Calculated properties

Within r²SCAN+rVV10, BF3 on the bare NiAl(110) surface (1.08 intact molecules per nm²) is found to have an E_def(surface) of 0.11 eV, a deformation energy of the adsorbate of 3.15 eV, an interaction energy (E_int) of the distorted fragments, adsorbate and surface of -3.62 eV, an adsorption energy contribution from nonlocal vdW correlation of -0.23 eV, a change in zero-point energy upon adsorption of -0.03 eV and a highest adsorbate harmonic frequency of 1225 cm⁻¹. The reaction nPrCOOH → C4H7O2* + H* (by O-H scission; nPrCOOH = butanoic acid) on amorphous Al2O3 with 7.2 OH/nm² (1.11 nm² surface unit cell) was studied in rev-vdW-DF2//r²SCAN+rVV10 (remark: r2SCAN+rVV10 missed its lab check on barriers; one patch of a glass that a learned potential made; the slab has a lower form), where its activation barrier from the adsorbed state equals 0.31 eV and its ETS − E(separated reactants) equals -1.09 eV. Within ωB97M-V without VV10//ωB97X-D3(BJ), gaseous GeOBr2 (name: dibromooxogermanium) is found to have an electric dipole moment of 3.23 D. the reaction Al(CH3)2Cl2* → Al(CH3)Cl2* + CH3* on Al-terminated Al3Ti(110) was studied in rev-vdW-DF2 (remark: this method puts whole depositions too far uphill), where its reaction energy E_rxn, non-interacting separate adsorbates equals -0.32 eV. Within a mean-field microkinetic model on r²SCAN+rVV10//rev-vdW-DF2 (worse than guessing on published processes), thermal Al3Ta ALD with the precursor TaF5 pulsed before the co-reactant AlH3(N(CH3)3) on aluminum-terminated Al3Ta(110) (doses: 10 Pa for 2 s then 100 Pa for 10 s, with 5 s purges) (remark: this model missed its lab check; some by-products' volatility is assumed; no growth of Al3Ta, with solid AlF3 favoured; that may be false, as this functional puts deposition too far uphill; not yet steady) is found to have a net Al growth per cycle at 100 °C of 0.99 atoms/nm² and a net Ta growth per cycle at 100 °C of 0.0051 atoms/nm². Within r²SCAN + spin-orbit coupling, orthorhombic Li2In intermetallic (Cmcm) (r2SCAN-relaxed structure, c < a < b) is found to have a ballistic-limit conductance per cross-sectional area, current crossing the (001) plane of 0.548 ×10¹⁵ S/m², a ballistic-limit conductance per cross-sectional area, current crossing the (100) plane of 0.458 ×10¹⁵ S/m², a ballistic-limit conductance per cross-sectional area, current crossing the (010) plane of 0.337 ×10¹⁵ S/m², a ballistic-limit conductance per cross-sectional area, current crossing the (110) plane of 0.449 ×10¹⁵ S/m², a ballistic-limit conductance per cross-sectional area, current crossing the (101) plane of 0.494 ×10¹⁵ S/m² and a ballistic-limit conductance per cross-sectional area, current crossing the (011) plane of 0.534 ×10¹⁵ S/m². H2 adsorbed on noncrystalline Si3N4 having NH2 at 4.3 per nm² and NH at 4.3 per nm², plus the surface species produced by Mo(cht)(CO)3 → Mo(cht)(CO)2* + CO (1.16 nm² surface unit cell) was studied in rev-vdW-DF2//r²SCAN+rVV10 (remark: not checked against measurements; one patch of a glass that a learned potential made; the slab has a lower form), where its adsorption energy for molecular (undissociated) adsorption, negative if favourable equals -0.08 eV. the reaction Ti(N(CH3)2)3(NH2)(Cp)* → Ti(N(CH3)2)3(Cp)* + NH2* on N/Ti-terminated TiN(100) was studied in RPBE//rev-vdW-DF2 (remark: the top lies below the separated reactants or products), where its forward barrier Ea,fwd, referenced to the adsorbed reactant equals -0.64 eV. the gas-phase dissociative ionization e⁻ + SnI4 → SnI3 + I⁺ + 2 e⁻ was studied in ωB97M-V//ωB97X-D3(BJ) (remark: not checked against measurements), where its 0 K thermochemical limit for the reaction equals 12.53 eV. Cr on the Si site in α-quartz SiO2 (P3_221) (charge -1, spin 3/2, about C2 symmetry, nucleus: Si with 4 O at 1.58 to 1.63 Å, 3.16 Å from the atom with the most spin, mean of 2 alike) was studied in PBEsol on HSE06 geometries (remark: the isotropic part lacks core polarization), where its isotropic ²⁹Si hyperfine parameter A_iso equals -11.7 MHz and its anisotropic ²⁹Si hyperfine constant b (A∥ = a + 2b) equals -0.94 MHz. Within LC-ωPBE-D3(BJ)/SMD//B3LYP-D4 with no outer waters, the aqueous conversion of [Mn(C5H7O2)(H2O)4]⁺ (octahedral, sextet, ligand bound by 2 carbonyl O) to [Mn(C5H7O2)(H2O)3]⁺ (trigonal bipyramidal, sextet, ligand bound by 2 carbonyl O) (balanced by liquid water; ligand, in any protonation state: acetylacetonate) (remark: not checked against measurements) is found to have a Gibbs energy change under standard-state conditions at 25 °C of 6.5 kJ mol⁻¹. Within r2SCAN, non-polar orthorhombic (Pbcn) HfO2 with W on 12.5% of the cation sites and compensating vacancies on 6.25% of the cation sites (stress-free, one quasi-random Hf26W4O64 cell) (remark: not checked against measurements) is found to have an energy relative to the polar orthorhombic Pca2_1 phase of -32.3 meV per formula unit. Within r²SCAN+rVV10, RuO4 on the bare AlN(10-10) surface (1.08 intact molecules per nm²) (remark: partly dissociated, with a bond stretched by over 18%; the gap nearly closes, so it's sensitive to the cell and method) is found to have a Q_Bader(adsorbate), net of -1.88 e and an adsorption-induced change in vacuum level, ΔE_vac of 0.49 eV. Within r²SCAN+rVV10, the reaction Hf(NMe2)4 → Hf(NMe2)3* + NMe2* (Hf(NMe2)4 = tetrakis(dimethylamido)hafnium) at a full inhibitor layer of CF3COOH (bound by CF3COOH → C2O2F3* + ½ H2; 6.1 per nm²) on bare Cu(111) (1.48 nm² cell) (remark: not checked against measurements; a lower path may exist; from a constrained structure, not a true saddle; the inhibitors move aside, over an unknown barrier) is found to have an ETS − E(separated reactants) of 3.71 eV. Within HSE06 on r²SCAN geometries, an O atom (bonded to 2 In and 1 Ga; 3.66 Å from the defect) at an O vacancy (charge 0; the missing O was bonded to 3 In; nearest metals In at 1.7 Å, In at 1.9 Å, In at 2.0 Å, Zn at 3.1 Å and Zn at 3.4 Å) in a-InGaZnO4 (low density, 4.75 g/cc) (remark: such values missed their lab check; a learned potential made the glass) is found to have a ¹⁷O NMR quadrupolar coupling parameter C_Q of -4.29 MHz. polar orthorhombic ZrO2 (space group Pca2_1) with 6.25% of the cations replaced by Y and 6.25% by Ta (film orientation (001), biaxial strain -2%, one Zr28Y2Ta2O64 SQS, switching path: uniform, polar ↔ spacer layer swap) was studied in HSE06 on r²SCAN+rVV10 geometries, where its computed band gap Eg (at the transition state) equals 5.4 eV. the gas-phase reaction HfMe4 + H2S → HfMe3(SH) + CH4 was studied in PBE0-D3(BJ), where its absolute wavenumber of the transition state's imaginary normal mode equals 678 cm⁻¹, its length of the S-H bond being cleaved at the first-order saddle point equals 1.534 angstrom, its length of the Hf-C bond being cleaved at the first-order saddle point equals 2.337 angstrom, its r‡(C···H), forming equals 1.597 angstrom and its r‡(Hf···S), forming equals 2.811 angstrom. bulk ZnO (P63mc) in which cadmium occupies 2.78% of the zinc positions (impurity density 1.2×10²¹ cm⁻³) (periodic dopants in charge state q = 0, undoped lattice parameters from r2SCAN, w/o SOC) was studied in r2SCAN (remark: not checked against measurements), where its scattering potential of the dopant for conduction electrons (product of cell volume and r.m.s. matrix element, wave vector change 0.60 Å⁻¹, 1.05 eV from the band edge) equals 40 eV Å³. one Nb atom on free-standing pristine monolayer 1T-ZrS2 was studied in RPBE on r²SCAN+rVV10 geometries (remark: the same calculation in r2SCAN+rVV10 missed its lab check; may not be converged), where its adsorption energy at the most stable site, relative to the isolated atom (positive = bound) equals 4.92 eV and its energy of the transition state for crossing the sheet, with the free atom as zero equals -2.71 eV. Within ωB97M-V/SMD//B3LYP-D4, the aqueous cleavage of the Si-H bond of Si(SiH3)(CH3)(OH)-H (a cluster model of silicon with carbon) by OH⁻ (3 further explicit waters, etchant at 1 mol/L, an alternative to the lowest path found, associative path) (remark: this method missed its lab check) is found to have a Gibbs free energy barrier at 25 °C (largest rise from the reactants or any preceding minimum) of 54.5 kJ mol⁻¹. The reaction Hf-O + H2O → Hf-OH + H-O of one molecule with one Hf-O bond in vitreous HfO2 (attack at Hf 7-fold coordinated by O, leaving O 2-fold coordinated by Hf with a 113° bond angle, one 1.92 Å bond chosen for low TS and product energies) was studied in r²SCAN+rVV10 (remark: a learned potential made the glass), where its computed Γ-point band gap of the cell before the molecule is introduced equals 4.54 eV and its computed Eg (supercell, Γ, pre-reaction complex) equals 4.59 eV. Within PBE0-D3(BJ)//ωB97X-D3(BJ), the dipolar dissociation (DD) channel e⁻ + ZrOCl2 → Cl⁻ + [ZrOCl]⁺ + e⁻ (gas phase) (remark: not checked against measurements) is found to have a 0 K thermochemical limit for the reaction of 8.68 eV. Within HSE06, F adatom on a freestanding InSe monolayer (remark: the same atoms are lower as another defect; not checked against measurements) is found to have a neutral defect formation energy referenced to F2 gas of -1.34 eV. Within HSE06 on r²SCAN geometries (VASP), interstitial Li at the (111) extrinsic stacking fault in cubic Si (Fd-3m) (charge state +1, relative to its most stable bulk site) (remark: not checked against measurements) is found to have an E_site at d = 0.4 Å from the fault center (next to 4 Si) of -0.024 eV and an E_site at d = 3.2 Å from the fault center (next to 6 Si) of -0.122 eV. Within HSE06-D3(BJ)//r²SCAN+rVV10, the reaction CH3* → CH3(g) (desorption of a radical) at a surface Ga atom at the trench's edge on β2(2×4) GaAs (001) slab with an otherwise bare surface (with a bare neighbouring As atom, 2.55 nm² surface cell) (remark: not checked against measurements) is found to have an E_des of 1.69 eV. the gas-phase dissociative ionization e⁻ + SiH3Ph → SiH3⁺ + Ph + 2 e⁻ was studied in r²SCAN-D4//ωB97X-D3(BJ) (remark: not checked against measurements), where its 0 K thermochemical limit for the reaction equals 12.14 eV. gaseous WF3⁺ (singlet, cation of: tungsten trifluoride) was studied in B2GP-PLYP-D3(BJ)//ωB97X-D3(BJ) (remark: a ground state's spin is unsure), where its Eel(S = 1) − Eel(S = 0) equals -0.05 eV. AlH3Cl* + WCl4* → WHCl4* + AlH2Cl* on W(110) was studied in harmonic transition-state theory on RPBE//rev-vdW-DF2 (remark: only an estimate, as no saddle converged), where its common logarithm of the rate constant of the forward reaction in s⁻¹ per site, at 200 °C and unit coverages equals 4.9, its common logarithm of the rate constant of the forward reaction in s⁻¹ per site, at 300 °C and unit coverages equals 6.3, its common logarithm of the rate constant of the forward reaction in s⁻¹ per site, at 400 °C and unit coverages equals 7.3 and its 300 °C reverse rate constant per site at unit coverages, log10(k/s⁻¹) equals 4.5. near-interface V_O in a HfO2/SiO2/Si(001) heterostructure (0.8 Å into the amorphous SiO2 from interface 3, the second interface of SiO2 with HfO2, total charge +1, reaction: H in the O vacancy → the vacancy + H on a nearby anion) was studied in HISS + transition-state theory with a kT/h prefactor (remark: one path at one site in one model; not checked against measurements), where its lg(kf/s⁻¹), ZPE-corrected, at 125 °C equals -13.1 and its lg(kf/s⁻¹), ZPE-corrected, at 400 °C equals -2.3. Within r2SCAN, 4H-SiC:Ga (P63mc, [Ga] = 3.0×10²¹ cm⁻³, 6.25% of C sites) (neutral dopant in a periodic supercell, hexagonal site with 4 Si neighbors, undoped r2SCAN lattice parameters, 3m site symmetry, without SOC) (remark: not checked against measurements; another form is close in energy, and other methods may prefer it; the valence band edge is ill-defined) is found to have a computed mean energy of the third-lowest minority-spin impurity band in the gap (above the valence band edge) of 1.73 eV, a computed bottom of the third-lowest minority-spin impurity band in the gap (above the valence band edge) of 0.72 eV, a computed top of the third-lowest minority-spin impurity band in the gap (above the valence band edge) of 2.53 eV, a filling of the third-lowest minority-spin impurity band in the gap of 44 %, a share on Ga of the third-lowest minority-spin impurity band in the gap of 36 % and a share on Ga's neighbors of the third-lowest minority-spin impurity band in the gap of 31 %. One Cl2 molecule in porous OSG (SiCOH) with CH3/Si = 2/3 (Si27C18O45H54 cell) (one amorphous cell, at the diffusion path's bottleneck, nearest atom 2.44 Å from its center in the gas-free matrix, minimum penetrant–matrix distance Cl–H 2.81 Å) was studied in r²SCAN+rVV10 (remark: not checked against measurements; the glass is a bond-switching model; for the intact gas, which may also react with the glass), where its ETS − E_gas for permeation (TS: highest point of the easiest path through the glass, gas: free-gas reference state) equals -0.23 eV, its diffusion barrier (highest point on the lowest-barrier path through the glass, relative to the lowest-energy site) equals 0.26 eV and its zero-point contribution to the permeation barrier equals 0.02 eV. Within r²SCAN+rVV10//rev-vdW-DF2, the reaction Ru(dmbd)(CO)3* + O* → Ru(CO)3* + CH3C(CH2)C(CH3)CH2O* on Ru(10-15) (dmbd: 2,3-dimethylbutadiene) (remark: this method puts whole depositions too far uphill) is found to have a reaction energy E_rxn, non-interacting separate adsorbates of -0.41 eV.